Simulation summary

Calculations on the W interstitial (W_i) in Al4Sb3As (space group P-43m) (alloy with an ordered atomic arrangement) with HSE06 yield a d_min(W–Al), q = +2 of 2.71 angstrom and a d_min(W–Al), q = 0 of 2.67 angstrom.